WCoP2 (P6_3/mmc, No. 194) by DFT (r2SCAN) → temperature coefficient of resistivity at room temperature 0.39 % per K, electrical resistivity at 77 K 3.3 uOhm cm, 300 K resistivity of a 8 nm line along the most conductive of the three axes 27 uOhm cm, current-weighted electron mean free path at room temperature 5.0 nm, transport relaxation time τtr (Drude model, 300 K) 9.3 fs, electronic thermal conductivity κe at room temperature estimated using the Wiedemann-Franz law 28 W m-1 K-1
K2GeSe3 (P-1, No. 2) by r²SCAN+rVV10 and r²SCAN → band center of the strongest IR absorption 316 1/cm, integrated intensity of the strongest infrared absorption band 171 km/mol, infrared intensity sum 803 km/mol, wavenumber of the highest-lying longitudinal polar phonon 334 1/cm
GeSe (germanium(II) selenide) (R3m, No. 160) by hybrid DFT (HSE06) → high-frequency relative permittivity 18.2, optical refractive index 4.27, birefringence 0.243, normal-incidence reflectance below the band gap 0.385, electronic polarizability αe 9.69 Å³ per formula unit [expt.: GeSe (Pnma): refractive index 4.25 (at 589 nm)]
InI (indium monoiodide) (Cmcm, No. 63), holes in the valence band by r²SCAN + SOC → S (300 K, doping 1e+18 cm⁻³) 411 μV K⁻¹, S (300 K, doping 1e+19 cm⁻³) 223 μV K⁻¹, S (300 K, doping 1e+20 cm⁻³) 92 μV K⁻¹, S (300 K, doping 1e+21 cm⁻³) 24 μV K⁻¹
ZnIn2Te4 (I-4) by HSE06 + SOC → intrinsic Seebeck coefficient along the a axis at 900 K -386 μV K⁻¹, Seebeck coefficient Sc of the undoped material at 900 K -95 μV K⁻¹
Ca3Zr2O7 (Cmcm), holes by HSE06 + SOC → (S²σ/τ)_max at room temperature 11 ×10¹⁰ W/(m K² s), (S²σ/τ)_max at T = 600 K 21 ×10¹⁰ W/(m K² s), (S²σ/τ)_max at T = 900 K 24 ×10¹⁰ W/(m K² s)
Cu4Ga3AlSe8 (P1, No. 1) by DFT (r2SCAN) (remark: signs depend on the cell's orientation) → nonlinear optical coefficient d12 -38.4 pm/V, nonlinear optical coefficient d13 37.2 pm/V, nonlinear optical coefficient d14 -26.9 pm/V, nonlinear optical coefficient d16 3.13 pm/V, nonlinear optical coefficient d33 2.92 pm/V, nonlinear optical coefficient d22 -2.64 pm/V
RbPd2F5 (Imma, No. 74) by r²SCAN and HSE06 → wavenumber of the highest-lying longitudinal polar phonon 574 1/cm
CsLuS2 (R-3m, No. 166) by r²SCAN+rVV10 and r²SCAN → effective LO phonon energy ħω_LO 33 meV
antiperovskite Sc3InC (Pm-3m, No. 221), negative charge carriers (e⁻) by r²SCAN + SOC (remark: The undoped crystal's own electrons and holes change the coefficient by 10 μV/K or more up to 10²⁰ per cm³ at 300 K, up to 10²⁰ at 600 K and up to 10²¹ at 900 K, and the second set's often at heavier doping and lower temperature too. Those values hang on the overlap, and on giving electrons and holes the same relaxation time. r2SCAN can close a real gap. HSE06 gives these bands no gap) → S (600 K, doping 1e+18 cm⁻³) -25 μV K⁻¹, S (600 K, doping 1e+19 cm⁻³) -28 μV K⁻¹, S (600 K, doping 1e+20 cm⁻³) -47 μV K⁻¹, S (600 K, doping 1e+21 cm⁻³) -75 μV K⁻¹
chalcopyrite copper indium disulfide (I-42d, No. 122), holes in the valence band by r²SCAN + SOC (remark: The undoped crystal's own electrons and holes change the coefficient by 10 μV/K or more up to 10¹⁹ per cm³ at 600 K and up to 10²⁰ at 900 K, and the second set's often at heavier doping and lower temperature too. Those values, of which some even have their sign reversed, hang on the gap, and on giving electrons and holes the same relaxation time. r2SCAN usually makes a gap too narrow. HSE06 gives these bands a gap of 1.19 eV) → S (600 K, doping 1e+18 cm⁻³) -91 μV K⁻¹, S (600 K, doping 1e+19 cm⁻³) 451 μV K⁻¹, S (600 K, doping 1e+20 cm⁻³) 317 μV K⁻¹, S (600 K, doping 1e+21 cm⁻³) 141 μV K⁻¹
NdS2 (P21/c), at 600 K by DFT (r2SCAN) → cubic anharmonic force as a percentage of the harmonic force at classical thermal displacements 23, percentage contribution of four-phonon processes to the scattering of heat-carrying phonons 10, percentage contribution of tunneling to thermal conductivity 13
SrCaAl2Si2N6 (P1, No. 1), at 300 K by DFT (r2SCAN) → frequency below which phonons contribute 50% of κL in 100 nm grains 113 1/cm, frequency below which phonons contribute 90% of κL in 100 nm grains 450 1/cm
BiCdSe2I (C2/m), electrons by r²SCAN + SOC (remark: The undoped crystal's own electrons and holes change the coefficient by 10 μV/K or more up to 10¹⁸ per cm³ at 900 K, and the second set's often at heavier doping and lower temperature too. Those values hang on the gap, and on giving electrons and holes the same relaxation time. r2SCAN usually makes a gap too narrow. HSE06 gives these bands a gap of 1.58 eV) → S (300 K, doping 1e+18 cm⁻³) -527 μV K⁻¹, S (300 K, doping 1e+19 cm⁻³) -333 μV K⁻¹, S (300 K, doping 1e+20 cm⁻³) -161 μV K⁻¹, S (300 K, doping 1e+21 cm⁻³) -13 μV K⁻¹
CaCuO2 (P4/mmm, No. 123), at 600 K by DFT (r2SCAN) → median mean free path Λ of thermal energy carriers 3.8 nm, median speed of heat-carrying phonons 4.0 km/s, median τ of heat-carrying phonons 1.0 ps
ε-zinc dihydroxide, at 300 K by DFT (r2SCAN) → phonon thermal conductivity 6.0 W m-1 K-1, phonon thermal conductivity of the isotopically pure crystal 6.1 W m-1 K-1, lattice thermal conductivity κL for 100 nm grains 3.5 W m-1 K-1, lattice contribution to the thermal diffusivity 2.7 mm²/s, volumetric heat capacity at constant volume 2.20 MJ/(m³ K), heat-capacity-weighted anharmonic phonon linewidth as a percentage of frequency 2.7